DFT results

Zn-site-doped InGaZnO4 (R3m, Ge/(Ge + Zn) = 6.25 at.%, N_Ge = 7.7×10²⁰ cm⁻³) (Ga/Zn layer-ordered crystal, periodic neutral dopants, pristine r2SCAN cell, no SOC) was studied in LAK on r2SCAN geometries (remark: not checked against measurements), where its VBM shift upon doping, with host-core alignment equals -0.067 eV, its spectral weight retained by the valence band edge equals 82 %, its atom-projected weight of Ge at the valence band edge EV equals 0.0 %, its host-core-aligned shift of the conduction band minimum (CBM) with doping equals -0.093 eV, its unfolded spectral weight of the conduction band minimum equals 98 % and its fraction of the conduction band edge state on germanium equals 1.3 %.